Rh(CH3COCHCOCH3)3 adsorbed on the (111) face of rhodium, acac: acetylacetonate by detailed balance with unit sticking on r2SCAN+rVV10//rev-vdW-DF2 (remark: the same calculation in rev-vdW-DF2 missed its lab check on binding energies; the slab's lower magnetic state isn't used) → log10(kd/s⁻¹) for desorption at 200 °C -12.9, log10(kd/s⁻¹) for desorption at 300 °C -6.7, log10(kd/s⁻¹) for desorption at 400 °C -2.4
BH2F/Ir(211) by detailed balance with unit sticking on optB88-vdW//rev-vdW-DF2 (remark: the same calculation in rev-vdW-DF2 missed its lab check on binding energies; a bond is so stretched that an adsorbate may be little more than its pieces; some starts fell apart, so it may be short-lived) → log10(kd/s⁻¹) for desorption at 200 °C 3.8, log10(kd/s⁻¹) for desorption at 300 °C 6.0, log10(kd/s⁻¹) for desorption at 400 °C 7.5
cyclo-CH2CH2CH2CHCH_ads at the Mo(321) surface by detailed balance with unit sticking on optB88-vdW//rev-vdW-DF2 (remark: the same calculation in rev-vdW-DF2 missed its lab check on binding energies) → log10(kd/s⁻¹) for desorption at 200 °C -2.2, log10(kd/s⁻¹) for desorption at 300 °C 1.2, log10(kd/s⁻¹) for desorption at 400 °C 3.6
SiHI3–TiSi2(131) adsorption system (Strukturbericht C54 substrate, Si/Ti termination, Miller indices in the a < b < c setting) by detailed balance with unit sticking on r2SCAN+rVV10//rev-vdW-DF2 (remark: the same calculation in rev-vdW-DF2 missed its lab check on binding energies; an adsorbate has partly split; some starts fell apart, so it may be short-lived) → log10(kd/s⁻¹) for desorption at 200 °C -9.3, log10(kd/s⁻¹) for desorption at 300 °C -4.8, log10(kd/s⁻¹) for desorption at 400 °C -1.7
CHCCHCCF2 adspecies on the Al termination of CuAl2(001) (theta phase) by detailed balance with unit sticking on rev-vdW-DF2 (remark: this method missed its lab check on binding energies) → log10(kd/s⁻¹) for desorption at 200 °C -21.0, log10(kd/s⁻¹) for desorption at 300 °C -13.9, log10(kd/s⁻¹) for desorption at 400 °C -8.9
Ru(dmbd)(CO)3 adsorbed on Ru(0001), dmbd: 2,3-dimethylbutadiene by detailed balance with unit sticking on rev-vdW-DF2 (remark: this method missed its lab check on binding energies; a ligand is bound by another atom than usual; some starts fell apart, so it may be short-lived) → log10(kd/s⁻¹) for desorption at 200 °C -20.1, log10(kd/s⁻¹) for desorption at 300 °C -13.1, log10(kd/s⁻¹) for desorption at 400 °C -8.2
RhCp(CO)2 adsorbed on Al/Rh-terminated RhAl(110) by detailed balance with unit sticking on optB88-vdW//rev-vdW-DF2 (remark: the same calculation in rev-vdW-DF2 missed its lab check on binding energies) → log10(kd/s⁻¹) for desorption at 200 °C -8.5, log10(kd/s⁻¹) for desorption at 300 °C -3.8, log10(kd/s⁻¹) for desorption at 400 °C -0.5
AlBr2Cl on Al/Sc-terminated Al3Sc(111) by detailed balance with unit sticking on rev-vdW-DF2 (remark: this method missed its lab check on binding energies) → log10(kd/s⁻¹) for desorption at 200 °C -4.0, log10(kd/s⁻¹) for desorption at 300 °C -0.5, log10(kd/s⁻¹) for desorption at 400 °C 1.9
CH3 on Al/Co-terminated CoAl(110) by detailed balance with unit sticking on rev-vdW-DF2 (remark: this method missed its lab check on binding energies) → log10(kd/s⁻¹) for desorption at 200 °C -7.1, log10(kd/s⁻¹) for desorption at 300 °C -3.0, log10(kd/s⁻¹) for desorption at 400 °C -0.2
WOBr/W(110) by detailed balance with unit sticking on r2SCAN+rVV10//rev-vdW-DF2 (remark: the same calculation in rev-vdW-DF2 missed its lab check on binding energies) → log10(kd/s⁻¹) for desorption at 200 °C -53.3, log10(kd/s⁻¹) for desorption at 300 °C -40.7, log10(kd/s⁻¹) for desorption at 400 °C -31.9
AlH2(EtCp) adsorbed on Al-terminated RuAl(100) by detailed balance with unit sticking on r2SCAN+rVV10//rev-vdW-DF2 (remark: the same calculation in rev-vdW-DF2 missed its lab check on binding energies) → log10(kd/s⁻¹) for desorption at 200 °C -10.6, log10(kd/s⁻¹) for desorption at 300 °C -5.5, log10(kd/s⁻¹) for desorption at 400 °C -1.9
Ru(tmm)(CO)3 adsorbed on Ru/Si-terminated CsCl-type RuSi(110), tmm: trimethylenemethane by detailed balance with unit sticking on rev-vdW-DF2 (remark: this method missed its lab check on binding energies) → log10(kd/s⁻¹) for desorption at 200 °C 12.1, log10(kd/s⁻¹) for desorption at 300 °C 12.8, log10(kd/s⁻¹) for desorption at 400 °C 13.3